## protonation of adsorbed acac by HCOOH* to form Hacac* and HCOO* on Ru(0001), Hacac: acetylacetone (enol), acac: acetylacetonate
harmonic transition-state theory on optB88-vdW//rev-vdW-DF2 results
remark: the same calculation in rev-vdW-DF2 missed its lab check on barriers
log10 of the forward rate constant in site⁻¹ s⁻¹ at 200 °C and unit coverages: 12.7
log10 of the forward rate constant in site⁻¹ s⁻¹ at 300 °C and unit coverages: 12.6
log10 of the forward rate constant in site⁻¹ s⁻¹ at 400 °C and unit coverages: 12.6
300 °C reverse rate constant per site at unit coverages, log10(k/s⁻¹): 8.8

## decomposition of surface-bound CH₃CH to surface-bound CH₃ and CH on silicon-terminated C54-TiSi₂(111)
harmonic transition-state theory on RPBE//rev-vdW-DF2 results
log₁₀ of the forward rate constant kf (s⁻¹) at 200 °C: -4.6
log₁₀ of the forward rate constant kf (s⁻¹) at 300 °C: -1.4
log₁₀ of the forward rate constant kf (s⁻¹) at 400 °C: 0.8
300 °C reverse rate constant per site at unit coverages, log10(k/s⁻¹): -2.6

## the reaction CH2CCH* + O* → CH2CC* + OH* on Mo(111)
harmonic transition-state theory on RPBE//rev-vdW-DF2 results
log10 of the forward rate constant in site⁻¹ s⁻¹ at 200 °C and unit coverages: 1.0
log10 of the forward rate constant in site⁻¹ s⁻¹ at 300 °C and unit coverages: 3.1
log10 of the forward rate constant in site⁻¹ s⁻¹ at 400 °C and unit coverages: 4.6
300 °C reverse rate constant per site at unit coverages, log10(k/s⁻¹): 3.0

## dissociation of adsorbed CH₃CH(CH₃)NC(CH₃)NC(CH₃)CH₃ into adsorbed CH₃CH(CH₃)NC(CH₃)NC(CH₂)CH₃ and H on the Al/Ni-terminated NiAl(110) surface
harmonic transition-state theory on r2SCAN+rVV10//rev-vdW-DF2 results
remark: the same calculation in rev-vdW-DF2 missed its lab check on barriers
log₁₀ of the forward rate constant kf (s⁻¹) at 200 °C: 6.9
log₁₀ of the forward rate constant kf (s⁻¹) at 300 °C: 7.9
log₁₀ of the forward rate constant kf (s⁻¹) at 400 °C: 8.7
300 °C reverse rate constant per site at unit coverages, log10(k/s⁻¹): 4.0
log10 of the reactive sticking coefficient at 300 °C: 0.0

## elementary step Ir(C₂H₄)F₅* + * → IrF₅* + C₂H₄* on Ir(111)
harmonic transition-state theory on optB88-vdW//rev-vdW-DF2 results
remark: the same calculation in rev-vdW-DF2 missed its lab check on barriers; only an estimate, as no saddle converged
log₁₀ of the forward rate constant kf (s⁻¹) at 200 °C: -4.6
log₁₀ of the forward rate constant kf (s⁻¹) at 300 °C: -1.1
log₁₀ of the forward rate constant kf (s⁻¹) at 400 °C: 1.4
300 °C reverse rate constant per site at unit coverages, log10(k/s⁻¹): -2.9

## dissociation of adsorbed Al(CH₃)₂Cl into Al(CH₃)₂* and Cl* on Al-terminated RuAl(100)
harmonic transition-state theory on RPBE//rev-vdW-DF2 results
log₁₀ of the forward rate constant kf (s⁻¹) at 200 °C: 8.2
log₁₀ of the forward rate constant kf (s⁻¹) at 300 °C: 9.1
log₁₀ of the forward rate constant kf (s⁻¹) at 400 °C: 9.7
300 °C reverse rate constant per site at unit coverages, log10(k/s⁻¹): 11.1
log10 of the reactive sticking coefficient at 300 °C: -2.3

## the reaction CH3CH2CH3* → CH3CHCH3* + H* on Mo/Si-terminated tetragonal MoSi2(110)
harmonic transition-state theory on RPBE//rev-vdW-DF2 results
remark: the reactant is unbound in this method, so this means little
log₁₀ of the forward rate constant kf (s⁻¹) at 200 °C: -0.4
log₁₀ of the forward rate constant kf (s⁻¹) at 300 °C: 1.8
log₁₀ of the forward rate constant kf (s⁻¹) at 400 °C: 3.3

## the reaction C6H6* → cyclo[CCHCHCHCHCH]* + H* on Co(0001)
harmonic transition-state theory on optB88-vdW//rev-vdW-DF2 results
remark: the same calculation in rev-vdW-DF2 missed its lab check on barriers
log₁₀ of the forward rate constant kf (s⁻¹) at 200 °C: 3.2
log₁₀ of the forward rate constant kf (s⁻¹) at 300 °C: 4.9
log₁₀ of the forward rate constant kf (s⁻¹) at 400 °C: 6.2
300 °C reverse rate constant per site at unit coverages, log10(k/s⁻¹): 9.6
log10 of the reactive sticking coefficient at 300 °C: 0.0

## dissociation of adsorbed SiIN(CH₃)₂ into SiN(CH₃)₂* and I* on Si-terminated NbSi₂(101̄2)
harmonic transition-state theory on RPBE//rev-vdW-DF2 results
log₁₀ of the forward rate constant kf (s⁻¹) at 200 °C: 10.5
log₁₀ of the forward rate constant kf (s⁻¹) at 300 °C: 11.0
log₁₀ of the forward rate constant kf (s⁻¹) at 400 °C: 11.3
300 °C reverse rate constant per site at unit coverages, log10(k/s⁻¹): 2.2

## reaction RhCp(CO)2* → Rh(CO)2* + (Cp)* on Rh(111) precovered with 5.7 NH per nm², 1.57 nm² cell
harmonic transition-state theory on RPBE//rev-vdW-DF2 results
remark: the barrier may be too high, as the path starts above the reactants' lowest state; DFT didn't follow the whole path; may be too fast, as any rise to the separated fragments isn't counted
log₁₀ of the forward rate constant kf (s⁻¹) at 200 °C: 0.7
log₁₀ of the forward rate constant kf (s⁻¹) at 300 °C: 2.8
log₁₀ of the forward rate constant kf (s⁻¹) at 400 °C: 4.3
common logarithm of the reaction probability per surface collision from the gas phase at 300 °C, layer blocking not included: -11.7

## surface reaction AlH₂(CH₃)(a) → AlH₂(a) + CH₃(a) over Al-terminated TiAl(110) (γ phase)
harmonic transition-state theory on r2SCAN+rVV10//rev-vdW-DF2 results
remark: the same calculation in rev-vdW-DF2 missed its lab check on barriers; the slab's lower magnetic state isn't used
log₁₀ of the forward rate constant kf (s⁻¹) at 200 °C: 1.8
log₁₀ of the forward rate constant kf (s⁻¹) at 300 °C: 3.6
log₁₀ of the forward rate constant kf (s⁻¹) at 400 °C: 4.9
300 °C reverse rate constant per site at unit coverages, log10(k/s⁻¹): 8.6
log10 of the reactive sticking coefficient at 300 °C: 0.0

## dissociation of adsorbed SiFCH₃ into adsorbed SiCH₃ and F on the Co/Si-terminated CoSi(100) surface
harmonic transition-state theory on rev-vdW-DF2 results
remark: this method missed its lab check on barriers
log₁₀ of the forward rate constant kf (s⁻¹) at 200 °C: 6.6
log₁₀ of the forward rate constant kf (s⁻¹) at 300 °C: 7.5
log₁₀ of the forward rate constant kf (s⁻¹) at 400 °C: 8.1
300 °C reverse rate constant per site at unit coverages, log10(k/s⁻¹): 10.5